Computed values

PtInF₆ in P-1, neutral Liᵢ, simulation box of 32 atoms by DFT (PBEsol) -> largest shift of a host atom 0.566 Å
ordered PtSe₁.₅Te₀.₅ in P2/m, neutral V_Te, simulation box of 24 atoms by r2SCAN+rVV10 -> density of states within about 0.4 eV of the Fermi level 0.303 states/eV per atom